{"compound": "Al2O3", "system": "Al knock-on, corundum lattice, primary knock-on atom with 6 bonds to O, 190-atom simulation cell at 0 K, initial velocity along [0.57 0.43 -1 -0.31], 3° off the direction of a bond partner, impact parameter 0.1 Å for the O atom 1.9 Å ahead, one run at a recoil energy of 39.1 eV", "method": "RPBE on r2SCAN geometries", "remark": "not checked against measurements", "trajectory's peak potential energy above that of the defect-free crystal [eV]": 26.33}
{"compound": "NH3 + SiF(OH)2(OSiH3) → SiF(OH)2(NH2) + SiH3(OH) (in water)", "system": "undissociated solutes at 1 mol L⁻¹ in pure water, no explicit solvent molecules", "method": "ωB97M-V/SMD//B3LYP-D4", "remark": "checked against only a few measurements", "ΔG of reaction (25 °C) [kJ mol⁻¹]": 43.8, "ΔrE (electronic) [kJ mol⁻¹]": 48.5}
{"compound": "F/TiN(100) with 11.2 F atoms nm⁻² adsorbed on the originally clean surface", "system": "0.71 nm² supercell", "method": "RPBE//r2SCAN+rVV10", "remark": "the slab may be too thin", "work function [eV]": 6.96, "shift in work function (ΔΦ) caused by the surface modification [eV]": 4.32}
{"compound": "AlSc", "space_group": "No. 221", "system": "native aluminum interstitial, aluminum split-interstitial pair centered on an aluminum lattice site, approx. ⟨-111⟩-oriented", "method": "r2SCAN + dilute-defect thermodynamics with r2SCAN vibrations", "remark": "not checked against measurements", "log10 of the equilibrium defect site fraction (per lattice site) at 400 °C, on-stoichiometry": -21.9, "log₁₀ of the thermal-equilibrium defect concentration per lattice site at 400 °C for an 0.2 at.% Al excess": -20.1, "log₁₀ of the thermal-equilibrium defect concentration per lattice site at 400 °C for an 0.2 at.% Sc excess": -23.6}
{"compound": "cubic In2O3", "system": "copper incorporated on the indium sublattice, charge -1, spin 1/2, on the In site with 6 O at a mean 2.19 Å, about C2 symmetry, nucleus: O with 3 In at 2.07 to 2.14 Å, 2.43 Å from the atom with the most spin, mean of 2 alike", "method": "r2SCAN on HSE06 geometries", "spin density integrated over the atom's Voronoi cell [electrons]": -0.002}
{"compound": "the gas-phase reaction [GaMe2(NEt2)]2 → 2 GaMe2(NEt2)", "method": "a collision-limit estimate on PBE0-D3(BJ)", "remark": "not checked against measurements", "log10(k∞,max/s⁻¹) at 200 °C": 1.9, "log10(k∞,max/s⁻¹) at 300 °C": 5.1, "log10(k∞,max/s⁻¹) at 400 °C": 7.3}
{"compound": "AlMe3 adsorbed on Si0.5Ge0.5(100)-(2×1), with one Cl on each dimer atom", "system": "coverage 0.82 per nm², reacted: split into AlC2H6Cl (with Cl from the surface, on Cl) and CH3 (on Si), 1 Al-C bond opened", "method": "ωB97M-V//r2SCAN+rVV10", "remark": "not checked against measurements; one random arrangement of the alloy; counts from the monomer, though the vapour can be largely dimers; other products may be lower", "E_ads for reactive adsorption from the gas phase (negative if exothermic) [eV]": -1.76}
{"compound": "gaseous RhMe(CO)3⁺", "system": "doublet, cation of: tricarbonyl(methyl)rhodium", "method": "ωB97X-D3(BJ)", "Hirshfeld atomic charge of Rh [e]": 0.51, "Hirshfeld charge on the CH₃ ligand [e]": -0.03, "minimum Hirshfeld charge on a single CO ligand [e]": 0.15, "Hirshfeld charge of the most positive CO ligand [e]": 0.18, "Hirshfeld spin population ρ_spin(Rh)": 0.95, "Hirshfeld spin on the Me ligand": 0.02}
{"compound": "Σ55 (756)[11-2] symmetric tilt grain boundary in bcc Ta", "method": "RPBE", "remark": "not checked against measurements", "separation energy [J/m^2]": 3.75}
{"compound": "an N dangling bond (backed by two Ga and one Al) near the interface of Si3N4 on the polar faces of Al0.25Ga0.75N", "system": "1.0 Å into the Al0.25Ga0.75N from interface 2, the N face, (000-1), of Al0.25Ga0.75N against Si3N4, total charge 0, reaction: N• + H2 → N-H + H", "method": "HISS", "remark": "one path at one site in one model; the dangling bond's spin starts on another atom; the bonds that change differ from those named; the released atom ends up bonded, not free; an end point may not be fully relaxed; the path dips below its start; not checked against measurements", "initial-state energy, EIS, with the lone neutral dangling bond and H2 in the gas phase as the energy zero [eV]": 0.58}
{"compound": "4H-SiC", "space_group": "P63mc", "system": "Mo on Si's site, 4H polytype, quasi-cubic (k) Si site, charge +2, no free-carrier scattering, 1e20 defects/cm³", "method": "HSE06 (partly with r2SCAN force constants) + T-matrix and Boltzmann transport", "remark": "the same calculation in r2SCAN missed its lab check on dopants that give free carriers; the defect's scattering is probably a little low; from a small supercell, whose images affect the defect strongly", "average phonon-defect scattering rate at 2 THz [ns⁻¹]": 0.78, "average phonon-defect scattering rate at 3 THz [ns⁻¹]": 5.8, "average phonon-defect scattering rate at 4 THz [ns⁻¹]": 49, "average phonon-defect scattering rate at 6 THz [ns⁻¹]": 300, "average phonon-defect scattering rate at 8 THz [ns⁻¹]": 110, "average phonon-defect scattering rate at 12 THz [ns⁻¹]": 91}
{"compound": "gas-phase reaction MoOCl4 + Si(OH)(CH3)(OSiH3)2 → Mo(OSi(CH3)(OSiH3)2)(OH)Cl4", "system": "second reactant: a molecular model of a silanol beside a methyl; surface modeled: a low-k organosilicate", "method": "ωB97X-D3(BJ) (ωB97X-V for some structures)", "entropy change from separated reactants to the transition state on the singlet potential energy surface at 298 K and 1 bar [J/(mol K)]": -206.8, "ΔZPE‡ (singlet, relative to separated reactants) [kJ mol⁻¹]": -5.1}
{"compound": "tetragonal (P42/nmc) HfO2 with Mg on 3.12% of the cation sites and compensating vacancies on 1.56% of the O sites", "system": "clamped to the polar phase's (001) plane at +1% biaxial strain, in its own lowest orientation, one quasi-random Hf31MgO63 cell", "method": "r2SCAN+rVV10", "remark": "the tetragonal cell is distorted, and is tetragonal only on average", "average volume per cation [Å³]": 33.63, "mean in-plane stress (tensile positive) [GPa]": 3.8}
{"compound": "C15 LaOs2", "system": "relaxed using the r2SCAN functional", "method": "r²SCAN", "G/A (ballistic) across (001) [×10¹⁵ S/m²]": 0.684, "G/A (ballistic) across (110) [×10¹⁵ S/m²]": 0.685, "G/A (ballistic) across (111) [×10¹⁵ S/m²]": 0.689}
{"compound": "[Ag(C6H5N3)(H2O)3]⁺(aq)", "system": "roughly tetrahedral, singlet, ligand bound by 1 ring N, protonated at ring N; ligand, in any protonation state: benzotriazole", "method": "B3LYP-D4/C-PCM with no outer waters", "remark": "a structure keeps a stray imaginary mode", "O–H distance for the bond involving the most positive hydrogen atom [Å]": 0.971, "zero-point energy [kJ mol⁻¹]": 469.6, "co-ordination number of the silver centre": 4}
{"compound": "amorphous SiCN:H with a hydrogen content of 39 at.% (simulation cell Si36N22C28H54)", "system": "reaction Si-H + H2 → Si-H + H2 of one molecule with one Si-H bond, for one reaction site picked to give a low-energy product, where H bonded to 1 Si is displaced from Si bonded to 1 H and 3 N, breaking a 1.46 Å bond", "method": "transition-state theory on r2SCAN+rVV10", "remark": "not checked against measurements; the glass is a bond-switching model; other bonds change too; no tunnelling or back reaction", "decadic logarithm of the kinetic prefactor in s⁻¹ with the zero-point vibrational term at 900 °C": 11.1}
{"compound": "Ta–O scission by 2 HF(aq) in the TaO(OH)2-OTaO(OH)2 cluster representing Ta2O5", "system": "1 M pre-complexed etchant, +3 explicit H2O, new metal-ligand bond forms first", "method": "ωB97M-V/C-PCM//B3LYP-D4", "remark": "this method missed its lab check; the change with temperature is unreliable; the metal has fewer neighbors than in many solids, so may react far more easily than its film; the metal may hold too few waters; ωB97M-V's barriers on metals are below measured ones; forms with a further bridge, which can be much lower, were left out", "log₁₀(k_TST/s⁻¹) per bond (80 °C, [preassociated etchant] = 1 M)": -1.4}
{"compound": "one tin atom on an unsupported 1T-phase HfS2 monolayer with one sulfur vacancy on the upper side", "method": "rev-vdW-DF2 on r2SCAN+rVV10 geometries", "remark": "the same calculation in r2SCAN+rVV10 missed its lab check", "E_bind at the most favourable binding site, free-atom reference, positive when bound [eV]": 3.01, "transition-state energy relative to the isolated atom, for passage through the sheet [eV]": 0.82, "relative energy of the deepest site (zero: adatom on pristine sheet) [eV]": -0.76, "energy at the through-sheet saddle point with respect to an adatom on the defect-free sheet [eV]": 3.07}
{"compound": "(O_Te–V_Te) pair, both in one Te plane, in free-standing trigonal-prismatic (2H) monolayer MoTe2", "method": "dielectric-dependent range-separated hybrid r2SCAN", "remark": "the defect holds the carrier little better than the perfect sheet does; such values missed their lab check", "(1-/2-) thermodynamic transition level above the valence band edge [eV]": 2.23, "(1-/2-) thermodynamic transition level below the conduction band edge [eV]": -0.33, "Fermi-level position of the -1/-2 charge-state transition, with the vacuum level as zero [eV]": -3.17}
{"compound": "amorphous In-Ga-O with In:Ga = 1:1", "system": "O atom (bonded to 2 In and 1 Ga; 3.06 Å from the defect) at an O vacancy (charge +2; the missing O was bonded to 1 In and 2 Ga; nearest metals Ga at 1.8 Å, In at 2.3 Å, Ga at 2.7 Å, Ga at 2.8 Å and In at 3.2 Å)", "method": "LAK on r2SCAN geometries", "remark": "such values missed their lab check; a learned potential made the glass; includes a lasting rearrangement of the glass", "C_Q (e²qQ/h) of ¹⁷O [MHz]": 4.10}
{"compound": "Si–Ge bond cleavage in Si(GeH3)(OH)2-GeH3 (a cluster model of SiGe) by H2F3⁻ in aqueous solution", "system": "plus 3 explicit H2O, etchant conc. 1 M, proceeding associatively", "method": "LC-ωPBE-D3(BJ)/SMD//B3LYP-D4", "remark": "this method missed its lab check; the change with temperature is unreliable; ωB97M-V's barriers for Ge and SiGe are far above those from measured etch rates", "log10 of the per-bond transition state theory rate in s⁻¹ at 80 °C in 1 M etchant": 2.5}
{"compound": "COOH(ads) → CO2(ads) + H(ads) on Si-terminated tetragonal WSi2(112)", "method": "harmonic transition-state theory on RPBE//rev-vdW-DF2", "log10(k1/s⁻¹), forward step, T = 200 °C": 12.7, "log10(k1/s⁻¹), forward step, T = 300 °C": 12.8, "log10(k1/s⁻¹), forward step, T = 400 °C": 12.9, "log10 of the reverse reaction rate per site in s⁻¹ at unit coverages and 300 °C": 4.6}
{"compound": "polar o-HfO2 co-doped on the cation sublattice with Al (6.25%) and Nb (6.25%)", "system": "cell relaxed to zero stress, single Hf28Al2Nb2O64 SQS, lowest-energy polarization inversion path found with no imposed uniformity, 32 f.u.", "method": "GGA-PBEsol", "remark": "not checked against measurements", "polarization reversal barrier [meV per formula unit]": 36.9}
{"compound": "zinc-blende InP", "space_group": "F-43m", "system": "interstitial P, charge 0, spin 1/2, about Cs symmetry, nucleus: P with 4 In at 2.55 to 2.58 Å, 3.4 Å from the atom with the most spin, mean of 2 alike", "method": "DD-PBE0 on HSE06 geometries", "spin density integrated over the atom's Voronoi cell [electrons]": 0.022}